First-principles data

crystal, system, theory, remark, result
"Si(110), with one H on each top Si atom, then modified (added HCl: 1.6 per nm²)", "recoil ejection of Cl from the surface, kick along the outward normal to the Cl atom, which has 1 Cl-Si bond to the surface and is outermost, 1.25 nm² cell at 0 K, one trajectory after a recoil of 4.276 eV", r²SCAN molecular dynamics, -, potential energy gain after 221.21 fs 3.12 eV
Si_Ni defect at a site 5.2 Å under the (100) surface of ferromagnetically ordered Ni, -, rev-vdW-DF2, -, h_Si above the clean-surface top atomic plane -5.20 angstrom; Si displacement from the ideal lattice site 0.00 angstrom; nearest-neighbor Si–Ni distance 2.45 angstrom; net Bader charge of Si 0.48 e; change in the slab's total magnetization -2.7 Bohr magnetons; maximum host-atom displacement 0.01 angstrom
gaseous Al(SiH3)3, name: tris(silyl)aluminium, binary-encounter-Bethe (BEB) theory on Hartree-Fock orbitals with an ωB97M-V threshold, this method missed its lab check, peak total electron-impact ionisation cross-section 17.3 Å²
"Al(CH₃)₃Cl* → Al(CH₃)₃* + Cl* on C-precovered, Al-terminated Al₃Ta(110) (8.6 C/nm²)", 1.4 nm² of surface per periodic cell, RPBE//rev-vdW-DF2, the layer has a lower arrangement that the search missed; the surface itself rearranges; counts from the reactant's rearranged layer; may include a further rebuilding of the surface; the clean surface's value is doubtful, ΔE_TS relative to the clean surface (gas-phase reference for both) -0.78 eV
amorphous In-Zn oxide (In:Zn = 2:1), "O atom (neighbours Zn at 1.83 Å (which has 3 O), Zn at 1.97 Å (5 O), In at 2.04 Å (4 O); 2.59 Å from the defect) at an O vacancy (charge +2; the missing O was bonded to 1 In and 3 Zn; nearest metals Zn at 1.9 Å, Zn at 2.3 Å, Zn at 2.4 Å, In at 2.5 Å and In at 3.3 Å), 1 eV broadening, energy scale calibrated to ZnO's measured peak", r²SCAN with a full core hole, not checked against measurements; a learned potential made the glass, O K-edge absorption cross section at the 1st of 4 peaks 0.86 Mb; cross section at the 2nd of 4 maxima in the O K-edge NEXAFS 1.02 Mb; O K-edge absorption cross section at the 3rd of 4 peaks 0.52 Mb; O K-edge XAS intensity at the top of peak 4 of 4 (as a cross section) 0.37 Mb
Si dangling bond (backed by two Si and one O) with added O near the interface of HfO2/SiO2 on Si(001), "0.5 Å from the bottom SiO₂/Si(001) interface (interface 4), on the Si side", r2SCAN, one site in one model; one charge is only metastable; a lower structure may be missing; the passivant also bonds to other atoms; includes a wider rearrangement of the stack; the same calculation in HSE06 missed its lab check, "E(0/-1) − E_V, with E_V of Si -0.34 eV"
wurtzite GaN, "substitutional osmium impurity at the gallium site (Os_Ga), charge 0, spin 1/2, about Cs symmetry, nucleus: Ga with 4 N at 1.93 to 1.95 Å, 3.13 Å from the atom with the most spin, mean of 2 alike", PBEsol on HSE06 geometries, -, Voronoi atomic spin population ρ 0.014 electrons
"fluorinated wurtzite ZnO(0001), with 5.6 bridging F per nm²", "band of the symmetric Zn-F stretch of F bonded to three Zn (6 modes per cell), cell covering 1.1 square nanometres", r²SCAN+rVV10, "such values missed their lab check in r2SCAN+rVV10; the slab has an unscreened polarization field; less sure, as it couples to atoms that were held", lowest harmonic frequency in the band 332 cm^-1; harmonic wave number of the uppermost mode in the band 365 cm^-1
(110) face of bare tungsten, "ordered monolayer of the carboxylic acid C12H25NO2 (R-COOH → RCOO* + ½ H2, R = 11-aminoundecyl), molecular coverage 4.72 nm⁻², 1 per periodic cell", rev-vdW-DF2, "this kind of calculation missed its lab check; such tilts were far too large; a carboxylate has bent over, and binds through its carbon too", angle between the chain axis and the surface normal 35 °
(OH + H)/Ge(100)-(2×1) with one pair on every dimer and all pairs oriented alike along the row, "band of the umbrella of CH3 bonded to N (3 modes per cell) at the reacting site after the step O-H* + Hf(NEtMe)4 → O-Hf(NEtMe)3* + HNEtMe, cell covering 1.3 square nanometres", r²SCAN+rVV10, not checked against measurements; the product may have lower forms, I_IR per cell (E ⊥ surface) 0.2 km/mol
ferroelectric orthorhombic HfO₂, "defect pair of a substitutional yttrium impurity at the hafnium site and hydrogen at an interstitial site (Y_Hf–Hᵢ), charge -2, C1 symmetry, local vibrational mode: the highest of 3", PBEsol at r²SCAN's lattice, -, harmonic wavenumber for a supercell of 96 lattice sites with single-k-point sampling 1450 cm^-1
one Br atom on freestanding h-BN monolayer with a Stone–Thrower–Wales defect, "deposited from below, landing site, relaxed defect's faces inequivalent (one called upper)", RPBE-D3(0) on r²SCAN+rVV10 geometries, bonds of the sheet break open; new bonds form within the sheet; the atom heals the defect, net spin magnetisation 1 Bohr magnetons
amorphous In-Ga-O with In:Ga = 1:2, "O atom (bonded to 2 In and 2 Ga; 3.19 Å from the defect) at an O vacancy (charge 0; the missing O was bonded to 2 In and 1 Ga; nearest metals In at 1.6 Å, Ga at 1.8 Å, In at 2.7 Å, Ga at 3.0 Å and Ga at 3.3 Å)", HSE06 on r²SCAN geometries, such values missed their lab check; a learned potential made the glass, nuclear quadrupole coupling constant C_Q of ¹⁷O 2.84 MHz
the aqueous cleavage of the Si-O bond of Si(OSiH3)F2-OSiH3 (a cluster model of SiO2) by F⁻, "1 further explicit water, etchant at 1 mol/L, associative path", r²SCAN-D4/SMD//B3LYP-D4, this method missed its lab check; the change with temperature is unreliable; with so few waters the barrier may be far off, "log₁₀(k_TST/s⁻¹) per bond (80 °C, [etchant] = 1 M) 1.1"
SiO2 on Si0.75Ge0.25(001) strained to Si, Si atom (bonded to 3 Si at 2.32 to 2.36 Å and 1 Ge at 2.39 Å; 3.8 Å from the defect's centre; 7.8 Å into the Si0.75Ge0.25 from the interface) at a Ge vacancy (charge -1; spin moment 1 μB; 7.7 Å into the Si0.75Ge0.25 from the interface) in a stack, PBEsol ΔSCF on HSE06 geometries, atoms' shifts narrowly missed their lab check; one small model of the interface; the alloy is an ordered stand-in; the frozen core made Si's shifts 12% too large in test molecules, initial-state contribution to the Si 2p core-level shift relative to the mean line position inside defect-free Si₀.₇₅Ge₀.₂₅ -0.50 eV; Si 2p final-state shift vs. the average peak position in the interior of the pristine Si₀.₇₅Ge₀.₂₅ -0.01 eV
Si₂H₆ on Co/Si-terminated CoSi(100) with 3.2 Me-amd nm⁻² preadsorbed, "1.56 nm² cell, Me-amd: N,N'-dimethylacetamidinate", RPBE//rev-vdW-DF2, the same calculation in rev-vdW-DF2 missed its lab check on clean surfaces; it may split as it lands; an adsorbed state may be short-lived; the layer has a lower arrangement that the search missed; the clean surface's cell may differ in width, ΔΔE_ads vs. clean surface (positive = weaker binding) 2.35 eV
V_O in a-In-Ga-Zn-O (In:Ga:Zn = 2:1:2), "structure 1, 161 atoms per cell", r²SCAN + transition-state theory, a learned potential made the glass; not checked against measurements; corrected for the glass's own relaxation, base-10 logarithm of the defect diffusivity in cm²/s at 100 °C in the +2 charge state -20.0; base-10 logarithm of the defect diffusivity in cm²/s at 200 °C in the +2 charge state -15.7
adsorbed RuCl₄ on the aluminum-terminated (100) surface of RuAl already bearing 4.7 C₂H₅ per square nanometer, 1.07 nm² of surface per periodic cell, rev-vdW-DF2, "this method missed its lab check on clean surfaces; the layer rearranges into a higher form than its reference, and a lower one may exist", adsorption energy E_ads (negative = bound) -4.28 eV; ΔΔE_ads vs. clean surface (positive = weaker binding) 2.55 eV
the reaction RhCl(CO)2* → Rh(CO)2* + Cl* on Al/Rh-terminated RhAl(110) precovered with 11.9 H per nm², 1.01 nm² cell, harmonic transition-state theory on r²SCAN+rVV10//rev-vdW-DF2, "the same calculation in rev-vdW-DF2 missed its lab check on clean surfaces' barriers; the barrier may be too high, as the path starts above the reactants' lowest state; the saddle has no imaginary mode on a rigid slab; may be too fast, as any rise to the separated fragments isn't counted", "log10 k_fwd (s⁻¹) at 200 °C 5.8; log10 k_fwd (s⁻¹) at 300 °C 7.1; log10 k_fwd (s⁻¹) at 400 °C 8.0; log10 of the probability of reaction per impinging gas molecule at 300 °C, provided the layer does not block it 0.0"
OH-terminated α-cristobalite SiO₂(101) with 4.9 OH nm⁻² as single silanols, "reaction O-SnBr3* + H2O → O-SnBr2(OH)* + HBr (co-reactant's ligand exchange; following O-H* + SnBr4 → O-SnBr3* + HBr; the grafted Sn is bonded to one O of the surface), calculated in a cell of 1.63 square nanometers", transition-state theory on HSE06-D3(BJ)//r²SCAN+rVV10 with a ωB97M-V cluster correction, r2SCAN+rVV10 missed its lab check on barriers; the products lie above the transition state, base-10 logarithm of the forward reaction rate (s⁻¹ per vacant site) for the gaseous reactant at 1 Torr and 200 °C -2.5; base-10 logarithm of the forward reaction rate (s⁻¹ per vacant site) for the gaseous reactant at 1 Torr and 300 °C -2.0; base-10 logarithm of the forward reaction rate (s⁻¹ per vacant site) for the gaseous reactant at 1 Torr and 400 °C -1.6; log_10 k(100 °C) for barrier crossing by the adsorbed reactant (k in s⁻¹) -3.3; log_10 k(200 °C) for barrier crossing by the adsorbed reactant (k in s⁻¹) -0.1; log_10 k(300 °C) for barrier crossing by the adsorbed reactant (k in s⁻¹) 2.0
the aqueous cleavage of the Si-O bond of Si(CH3)3-OSi(OH)3 (a cluster model of a silylated oxide or low-k film) by H3PO4 with H3O⁺, "3 further explicit waters, etchant at 1 mol/L, its parts already together, direct path with no adduct", LC-ωPBE-D3(BJ)/SMD//B3LYP-D4, this method missed its lab check; the change with temperature is unreliable, log10 of the reaction rate per bond in 1/s from the Eyring equation at 80 °C with the preassociated etchant complex at 1 M -4.5; log10 of the reaction rate per bond in 1/s from the Eyring equation at 160 °C with the preassociated etchant complex at 1 M -3.2
bare InP (110) substrate, "surface In atom (bonded to 3 P, and to O of the adsorbate; 2.6 Å below the adsorbate-free surface's top heavy atom) beside reacted RuO4 (split into O3Ru (on In and P) and O (on In and P)), surface coverage 0.68 nm⁻²", HSE06 ΔSCF on r²SCAN+rVV10 geometries, "its lab check passed, but had no case like this; its calibration, in a metal, may not carry over; other products may be lower", binding energy E_b of the indium 3d5/2 level with respect to the vacuum level of the surface without adsorbates (calibrated to one measured line) 449.43 eV
polar orthorhombic HfO₂ (space group Pca2_1) with 3.12% of the cations replaced by Y and 1.56% of the anions replaced by H, "unstressed, disorder represented by a single Hf₃₁YO₆₃H quasirandom cell", r2SCAN, not checked against measurements, theoretical VBM–CBM gap (counting any defect levels) 4.87 eV
SnS-type SiGeSeTe monolayer with an upper Si–Se sublayer and a lower Ge–Te sublayer, optimized from a polar starting geometry, r2SCAN, not checked against measurements; another form is lower than the polar one, VBM relative to the vacuum level above -5.228 eV; conduction band edge with respect to the vacuum level above the slab -3.782 eV